compound & system & functional & remark & result \\
\hline
carbon–copper neutral-atom pair in isolation & lowest electronic state found, head-on collision, by centre-of-mass energy & scalar-relativistic MP2 & not checked against measurements & distance of closest approach r$_{0}$ at E = 1000 eV 0.3475 Å; distance of closest approach r$_{0}$ at E = 3000 eV 0.2144 Å \\
aluminum–selenium neutral-atom pair in isolation & lowest electronic state found, head-on collision, by centre-of-mass energy & scalar-relativistic CCSD(T) & not checked against measurements & distance of closest approach r$_{0}$ at E = 1 eV 1.664 Å; distance of closest approach r$_{0}$ at E = 3 eV 1.598 Å; distance of closest approach r$_{0}$ at E = 10 eV 1.447 Å; distance of closest approach r$_{0}$ at E = 30 eV 1.226 Å; distance of closest approach r$_{0}$ at E = 100 eV 0.931 Å; distance of closest approach r$_{0}$ at E = 300 eV 0.700 Å \\
gallium–arsenic neutral-atom pair in isolation & lowest electronic state found, head-on collision, by centre-of-mass energy & scalar-relativistic ωB97M-V & not checked against measurements & distance of closest approach r$_{0}$ at E = 1000 eV 0.581 Å; distance of closest approach r$_{0}$ at E = 3000 eV 0.4047 Å \\
an isolated pair of neutral Li and Ga atoms & lowest electronic state found, head-on collision, by centre-of-mass energy & scalar-relativistic Hartree-Fock & not checked against measurements & distance of closest approach r$_{0}$ at E = 1 eV 1.903 Å; distance of closest approach r$_{0}$ at E = 3 eV 1.587 Å; distance of closest approach r$_{0}$ at E = 10 eV 1.211 Å; distance of closest approach r$_{0}$ at E = 30 eV 0.907 Å; distance of closest approach r$_{0}$ at E = 100 eV 0.649 Å; distance of closest approach r$_{0}$ at E = 300 eV 0.4417 Å \\
zinc–iridium neutral-atom pair in isolation & lowest electronic state found, head-on collision, by centre-of-mass energy & scalar-relativistic MP2 & not checked against measurements; lacks spin-orbit coupling, which matters here & distance of closest approach r$_{0}$ at E = 100 eV 1.110 Å \\
technetium–ruthenium neutral-atom pair in isolation & lowest electronic state found, head-on collision, by centre-of-mass energy & scalar-relativistic PBE0 & not checked against measurements & distance of closest approach r$_{0}$ at E = 1 eV 1.655 Å; distance of closest approach r$_{0}$ at E = 3 eV 1.600 Å; distance of closest approach r$_{0}$ at E = 10 eV 1.483 Å; distance of closest approach r$_{0}$ at E = 30 eV 1.325 Å; distance of closest approach r$_{0}$ at E = 100 eV 1.112 Å; distance of closest approach r$_{0}$ at E = 300 eV 0.905 Å \\
an isolated pair of neutral Mg and Hf atoms & lowest electronic state found, head-on collision, by centre-of-mass energy & scalar-relativistic CCSD(T) & not checked against measurements; lacks spin-orbit coupling, which matters here & distance of closest approach r$_{0}$ at E = 3 eV 2.064 Å; distance of closest approach r$_{0}$ at E = 10 eV 1.651 Å; distance of closest approach r$_{0}$ at E = 30 eV 1.329 Å; distance of closest approach r$_{0}$ at E = 100 eV 1.017 Å \\
zirconium–silver neutral-atom pair in isolation & lowest electronic state found, head-on collision, by centre-of-mass energy & scalar-relativistic Hartree-Fock & not checked against measurements & distance of closest approach r$_{0}$ at E = 1 eV 2.298 Å; distance of closest approach r$_{0}$ at E = 3 eV 2.077 Å; distance of closest approach r$_{0}$ at E = 10 eV 1.755 Å; distance of closest approach r$_{0}$ at E = 30 eV 1.454 Å; distance of closest approach r$_{0}$ at E = 100 eV 1.160 Å; distance of closest approach r$_{0}$ at E = 300 eV 0.921 Å \\
selenium–zirconium neutral-atom pair in isolation & lowest electronic state found, head-on collision, by centre-of-mass energy & scalar-relativistic CCSD(T) & not checked against measurements & distance of closest approach r$_{0}$ at E = 1 eV 1.792 Å; distance of closest approach r$_{0}$ at E = 3 eV 1.737 Å; distance of closest approach r$_{0}$ at E = 10 eV 1.608 Å; distance of closest approach r$_{0}$ at E = 30 eV 1.412 Å; distance of closest approach r$_{0}$ at E = 300 eV 0.865 Å; distance of closest approach r$_{0}$ at E = 1000 eV 0.623 Å \\
tantalum–platinum neutral-atom pair in isolation & lowest electronic state found, head-on collision, by centre-of-mass energy & scalar-relativistic PBE0 & not checked against measurements; lacks spin-orbit coupling, which matters here & distance of closest approach r$_{0}$ at E = 1 eV 1.773 Å; distance of closest approach r$_{0}$ at E = 3 eV 1.722 Å; distance of closest approach r$_{0}$ at E = 10 eV 1.609 Å; distance of closest approach r$_{0}$ at E = 30 eV 1.441 Å; distance of closest approach r$_{0}$ at E = 100 eV 1.213 Å \\
manganese–zirconium neutral-atom pair in isolation & lowest electronic state found, head-on collision, by centre-of-mass energy & scalar-relativistic r²SCAN & not checked against measurements & distance of closest approach r$_{0}$ at E = 300 eV 0.796 Å; distance of closest approach r$_{0}$ at E = 1000 eV 0.586 Å; distance of closest approach r$_{0}$ at E = 3000 eV 0.4058 Å \\
cadmium–mercury neutral-atom pair in isolation & lowest electronic state found, head-on collision, by centre-of-mass energy & scalar-relativistic Hartree-Fock & not checked against measurements & distance of closest approach r$_{0}$ at E = 1 eV 2.592 Å; distance of closest approach r$_{0}$ at E = 3 eV 2.222 Å; distance of closest approach r$_{0}$ at E = 10 eV 1.877 Å; distance of closest approach r$_{0}$ at E = 30 eV 1.588 Å; distance of closest approach r$_{0}$ at E = 100 eV 1.289 Å; distance of closest approach r$_{0}$ at E = 300 eV 1.020 Å \\
calcium–vanadium neutral-atom pair in isolation & lowest electronic state found, head-on collision, by centre-of-mass energy & scalar-relativistic PBE0 & not checked against measurements & distance of closest approach r$_{0}$ at E = 1 eV 1.987 Å; distance of closest approach r$_{0}$ at E = 3 eV 1.745 Å; distance of closest approach r$_{0}$ at E = 10 eV 1.470 Å; distance of closest approach r$_{0}$ at E = 30 eV 1.213 Å; distance of closest approach r$_{0}$ at E = 100 eV 0.930 Å; distance of closest approach r$_{0}$ at E = 300 eV 0.704 Å \\
sodium–titanium neutral-atom pair in isolation & lowest electronic state found, head-on collision, by centre-of-mass energy & scalar-relativistic MP2 & not checked against measurements & distance of closest approach r$_{0}$ at E = 10 eV 1.445 Å; distance of closest approach r$_{0}$ at E = 30 eV 1.171 Å; distance of closest approach r$_{0}$ at E = 100 eV 0.861 Å; distance of closest approach r$_{0}$ at E = 300 eV 0.607 Å; distance of closest approach r$_{0}$ at E = 1000 eV 0.4103 Å; distance of closest approach r$_{0}$ at E = 3000 eV 0.2539 Å \\
an isolated pair of neutral He and Zn atoms & lowest electronic state found, head-on collision, by centre-of-mass energy & scalar-relativistic r²SCAN & not checked against measurements & distance of closest approach r$_{0}$ at E = 1 eV 1.811 Å; distance of closest approach r$_{0}$ at E = 3 eV 1.399 Å; distance of closest approach r$_{0}$ at E = 10 eV 1.052 Å; distance of closest approach r$_{0}$ at E = 30 eV 0.802 Å; distance of closest approach r$_{0}$ at E = 100 eV 0.555 Å; distance of closest approach r$_{0}$ at E = 300 eV 0.3697 Å \\
an isolated pair of neutral Lu and Ir atoms & lowest electronic state found, head-on collision, by centre-of-mass energy & scalar-relativistic Hartree-Fock & not checked against measurements; lacks spin-orbit coupling, which matters here & distance of closest approach r$_{0}$ at E = 1 eV 1.977 Å; distance of closest approach r$_{0}$ at E = 3 eV 1.833 Å; distance of closest approach r$_{0}$ at E = 10 eV 1.638 Å; distance of closest approach r$_{0}$ at E = 30 eV 1.437 Å; distance of closest approach r$_{0}$ at E = 100 eV 1.199 Å \\
pair of neutral Cu atoms in vacuum & lowest electronic state found, head-on collision, by centre-of-mass energy & scalar-relativistic CCSD(T) & not checked against measurements & distance of closest approach r$_{0}$ at E = 1 eV 1.680 Å; distance of closest approach r$_{0}$ at E = 3 eV 1.590 Å; distance of closest approach r$_{0}$ at E = 10 eV 1.420 Å; distance of closest approach r$_{0}$ at E = 100 eV 0.976 Å \\
scandium–tellurium neutral-atom pair in isolation & lowest electronic state found, head-on collision, by centre-of-mass energy & scalar-relativistic MP2 & not checked against measurements & distance of closest approach r$_{0}$ at E = 1 eV 1.939 Å; distance of closest approach r$_{0}$ at E = 3 eV 1.865 Å; distance of closest approach r$_{0}$ at E = 10 eV 1.694 Å; distance of closest approach r$_{0}$ at E = 30 eV 1.451 Å; distance of closest approach r$_{0}$ at E = 100 eV 1.146 Å; distance of closest approach r$_{0}$ at E = 300 eV 0.864 Å \\
copper–barium neutral-atom pair in isolation & lowest electronic state found, head-on collision, by centre-of-mass energy & scalar-relativistic Hartree-Fock & not checked against measurements & distance of closest approach r$_{0}$ at E = 3 eV 2.112 Å; distance of closest approach r$_{0}$ at E = 10 eV 1.697 Å; distance of closest approach r$_{0}$ at E = 30 eV 1.398 Å; distance of closest approach r$_{0}$ at E = 100 eV 1.109 Å; distance of closest approach r$_{0}$ at E = 300 eV 0.878 Å; distance of closest approach r$_{0}$ at E = 1000 eV 0.644 Å \\
an isolated pair of neutral Be and F atoms & lowest electronic state found, head-on collision, by centre-of-mass energy & scalar-relativistic Hartree-Fock & not checked against measurements & distance of closest approach r$_{0}$ at E = 1 eV 0.984 Å; distance of closest approach r$_{0}$ at E = 3 eV 0.947 Å; distance of closest approach r$_{0}$ at E = 10 eV 0.860 Å; distance of closest approach r$_{0}$ at E = 30 eV 0.731 Å; distance of closest approach r$_{0}$ at E = 100 eV 0.541 Å; distance of closest approach r$_{0}$ at E = 300 eV 0.3346 Å \\
technetium–hafnium neutral-atom pair in isolation & lowest electronic state found, head-on collision, by centre-of-mass energy & scalar-relativistic MP2 & not checked against measurements; lacks spin-orbit coupling, which matters here & distance of closest approach r$_{0}$ at E = 100 eV 1.131 Å \\
lithium–arsenic neutral-atom pair in isolation & lowest electronic state found, head-on collision, by centre-of-mass energy & scalar-relativistic CCSD(T) & not checked against measurements & distance of closest approach r$_{0}$ at E = 1000 eV 0.2749 Å; distance of closest approach r$_{0}$ at E = 3000 eV 0.1635 Å \\
zinc–lanthanum neutral-atom pair in isolation & lowest electronic state found, head-on collision, by centre-of-mass energy & scalar-relativistic LDA & not checked against measurements & distance of closest approach r$_{0}$ at E = 1 eV 2.132 Å; distance of closest approach r$_{0}$ at E = 3 eV 1.958 Å; distance of closest approach r$_{0}$ at E = 10 eV 1.687 Å; distance of closest approach r$_{0}$ at E = 30 eV 1.412 Å; distance of closest approach r$_{0}$ at E = 100 eV 1.116 Å; distance of closest approach r$_{0}$ at E = 300 eV 0.879 Å \\
an isolated pair of neutral Cl and Nb atoms & lowest electronic state found, head-on collision, by centre-of-mass energy & scalar-relativistic Hartree-Fock & not checked against measurements & distance of closest approach r$_{0}$ at E = 1 eV 1.820 Å; distance of closest approach r$_{0}$ at E = 3 eV 1.742 Å; distance of closest approach r$_{0}$ at E = 10 eV 1.573 Å; distance of closest approach r$_{0}$ at E = 30 eV 1.339 Å; distance of closest approach r$_{0}$ at E = 100 eV 1.051 Å; distance of closest approach r$_{0}$ at E = 300 eV 0.799 Å \\